compound  symmetry  case  method  T_N from exchange constants fitted to spin-configuration energies [K]
LiNbO3-type FeGaO3  R3c  transition: Néel  r²SCAN+U fit to orders, Monte Carlo  424
AgCrGeS4  No. 10  transition: Néel  r²SCAN fit to orders, Monte Carlo  70